DFT results

Calculations on otavite (CdCO3) in #167 (at 4.5 GPa) with TASK yield a theoretical minimum vertical band gap of 5.805 eV.
Calculations on Cs2MgI2Cl2 in #139 (-0.75% strain applied along the [100] axis) with HSE06 hybrid DFT yield a theoretical minimum vertical band gap of 4.491 eV, an energy difference ΔE with respect to the unstrained lattice of 0.115 meV per atom and a σ (uniaxial, tension positive) of -0.132 GPa.
Calculations on Ga3Al2As5 in Imm2 with GLLB-SC yield a theoretical minimum vertical band gap of 1.821 eV. In experiments on Al0.40Ga0.60As (alloy, F-43m), the band gap is 1.92 eV (film, 296 K, band-edge photoluminescence peak energy, composition by AES).
Calculations on SrPbSe2 in R-3m (on the lattice of CaPbSe2) with HSE12 yield a theoretical minimum vertical band gap of 2.307 eV.